| crystal | space group | case | functional | remark | largest displacement of a host atom [Å] |
|---|---|---|---|---|---|
| orthorhombic Ti4O (titanium oxide) | Pmmm | neutral Ti vacancy (site 2 of 6), simulation box of 30 atoms | r2SCAN meta-GGA | - | 0.131 |
| tetragonal intermetallic Sr2CaAg2 | P4/mbm | neutral interstitial Ag, simulation box of 30 atoms | r2SCAN meta-GGA | - | 0.458 |
| NbNiSn | F-43m | neutral Nb interstitial, 24-atom cell | r2SCAN meta-GGA | - | 0.131 |
| hexagonal Gd5Sb3 (gadolinium antimonide) | P6_3/mcm | neutral H in an interstitial position, simulation box of 32 atoms | DFT (PBEsol) | - | 0.009 |
| orthorhombic intermetallic Sr4AuZn3 | Pmm2 | neutral Xe in an interstitial position, simulation box of 32 atoms | r2SCAN meta-GGA | - | 3.907 |
| cubic NbVF6 (niobium vanadium fluoride) | Fm-3m | neutral interstitial F, simulation box of 32 atoms | r2SCAN meta-GGA | not the ground state | 0.105 |
| NaGdS2 | R-3m | neutral Na interstitial, 28-atom cell | DFT (PBEsol) | - | 0.413 |
| triclinic PbSnSTe | P-1 | neutral H in an interstitial position, simulation box of 32 atoms | r2SCAN meta-GGA | - | 0.448 |
| orthorhombic intermetallic TiMoAuAl | Pmmm | neutral He in an interstitial position, simulation box of 32 atoms | r2SCAN meta-GGA | - | 0.226 |
| trigonal Nb10Si6C | P-31m | neutral interstitial C, simulation box of 34 atoms | r2SCAN meta-GGA | - | 0.130 |
| rhombohedral rubidium bisulfide (RbHS) | R3m | neutral interstitial Rb, simulation box of 36 atoms | DFT (PBEsol) | - | 2.043 |
| orthorhombic caesium lead chloride | Pnma | neutral Cl vacancy (site 1 of 2), simulation box of 40 atoms | r2SCAN meta-GGA | - | 0.362 |
| CoMnO3 | R-3 | neutral Mn interstitial, 40-atom cell | r2SCAN meta-GGA | - | 0.245 |
| monoclinic MgCd7Se6Te2 | C2 | neutral Li in an interstitial position, simulation box of 32 atoms | r2SCAN meta-GGA | - | 0.171 |
| Ge5Si2C | Cmm2 | neutral Cu interstitial, 32-atom cell | r2SCAN meta-GGA | - | 0.099 |
| trigonal disodium hexafluoroiridate (Na2IrF6) | P-31m | neutral F vacancy, simulation box of 27 atoms | r2SCAN meta-GGA | - | 0.257 |